Computed values

At the DFT (r2SCAN) level, rhombohedral Ca3Gd4O9 (R3) shows a net spin moment of 0.00 μ_B/atom.
According to r2SCAN+U+rVV10, CrOCl (Pmmn) has a net spin moment of 1.00 μ_B/atom.
According to DFT (r2SCAN), hexagonal Cr2Ir3Rh3 (P-6m2) has a net spin moment of 0.15 μ_B/atom.
According to DFT (r2SCAN), monoclinic MnS3Zr (P21/m) has a net spin moment of 0.00 μ_B/atom.
At the DFT (r2SCAN) level, Yb3Al5O12 (Ia-3d) shows a net spin moment of 0.00 μ_B/atom.
At the r2SCAN+U level, tetragonal BaCr4O12Sb2 (I4/m) shows a net spin moment of 0.00 μ_B/atom.
At the r2SCAN+U level, monoclinic Al4Cr2Mn3O12 (C2/m) shows a net spin moment of 0.00 μ_B/atom.
According to DFT (r2SCAN), La4FeSn (Immm) has a net spin moment of 0.26 μ_B/atom.